DFT results

At the HSE06 ΔSCF on r2SCAN geometries level, a Ni–Ga defect pair (Ni_i–Ga_Si) in Si (charge -1, atom: Ni with 6 Si at 2.30 to 2.38 Å, part of the defect) (remark: such values missed their lab check, which had only other elements; one k-point can split like atoms by about 0.3 eV) shows a Ni 2p core-level shift with respect to the nickel interstitial in the 0 charge state of -0.43 eV.